Simulation summary

* Mg2ZnN2 (space group I4/mmm), -1% uniaxial strain along [100]: PET-OMAD-S (machine-learned potential) orientation-averaged phonon thermal conductivity at 300 K 13.96 W m-1 K-1, κ_L (⊥ c, 300 K) 13.82 W m-1 K-1, lattice thermal conductivity in the c direction at 300 K 14.23 W m-1 K-1, average lattice thermal conductivity of the isotopically pure crystal at 300 K 14.80 W m-1 K-1
* Sr2InO4 (space group I4/mmm): HSE06 calculated band-gap energy 0.00 eV
* MgLu2GeO6 (space group R3), +2.4% equibiaxial strain in (0001), other strain components zero: GGA-PBEsol lowest optical phonon frequency at Γ (imaginary shown as negative) 116.9 cm-1, mean high-frequency relative permittivity 4.231, static refractive index n(0) averaged over directions 2.057, linear birefringence (e-ray index minus o-ray index) -0.054
* Sc3Sb2S (space group P-3m1): HISS volume 22.4 Å3/atom
* ordered Cd0.5Hg0.5S (space group P-4m2), pressurized to 8 GPa: optB88-vdW lowest optical phonon frequency at Γ (imaginary shown as negative) -26.33 cm-1
* MgZrPdGa (space group F-43m): r²SCAN ΔH_f -0.60 eV per atom
* MgCd2SeTe2 (space group Cm): DD-r2SCANH calculated band-gap energy 2.24 eV
* Cs3TaO2S2 (space group Imm2): GGA-PBEsol (remark: without LO-TO splitting) maximum zone-center phonon frequency (no LO-TO splitting) 823 cm-1